DFT-r2SCAN predicts that RbNbMoO6 (space group Ima2) (remark: without LO-TO splitting) has a highest Γ-point phonon frequency of 928 cm⁻¹.